At the MACE-MPA-0 (machine-learned potential) level, Al6N5P (Cm) shows a Voigt–Reuss–Hill shear modulus of 83.80 GPa, a Young's modulus E in the Hill approximation of 214.2 GPa, an isotropic Poisson ratio (VRH) of 0.278, a HV (empirical estimate) of 12.65 GPa, a polycrystalline longitudinal sound velocity of 9.537 km s⁻¹ and a transverse elastic wave velocity in the polycrystal of 5.285 km s⁻¹.
According to SevenNet-0 (machine-learned potential), TaSi4C5 (R3m) (remark: without LO-TO splitting) has a highest-frequency Γ mode without LO–TO splitting of 818 1/cm.
At the LDA level, CsNa2CuSe2 (P4mm) shows a calculated minimum direct energy gap of 0.364 eV.
At the PBE level, Cu12Sn2SiGe (Fmm2) (-3% biaxial strain in the (010) plane) shows a distance from Ge to its farthest first-shell neighbor of 2.900 Å and a lattice strain perpendicular to the (010) planes of 4.681 %.
At the PBEsol level, a nanosheet of ZnAl2Se4 (remark: without LO-TO splitting) shows a highest-frequency Γ mode without LO–TO splitting of 463 1/cm.
According to PET-OMat-S (machine-learned potential), V2WTi (Fm-3m) has an atomic volume of 14.9 Å^3/atom.
According to PBEsol, Cd2Mg2S3Te (P3m1) has an atomic volume of 25.7 Å^3/atom.
According to PBEsol, PdSnSb2 (R3m) (+1.5% shear strain between [11-20] and [1-100]) has a DOS near EF (about ±0.2 eV) of 0.406 states/eV per atom, a mean Fermi speed of 7.068 10⁵ m/s, a strain energy of 0.182 meV per atom and a shear component of the stress tensor of 0.135 GPa.